Simulation summary

* triclinic MnTa2F12 (No. 2), sheet, number of layers: 1: HSEsol largest spin moment on one atom 4.448 μB
* LiAg2VS3Se (Cm): HSE06 (remark: doubtful) electron effective mass 2.61 electron masses
* V6Mo5Ir (Immm), neutral Mo-on-V antisite (8-fold site), 24-atom cell: PBEsol density of states within about 0.4 eV of the Fermi level 0.585 states/eV per atom
* monoclinic Y4C2Te (No. 11), neutral vacant tellurium site (VTe), 28-atom supercell, referenced to the pure elements: LDA (remark: doubtful: it includes the strain energy of another functional's geometry) formation energy 4.3 eV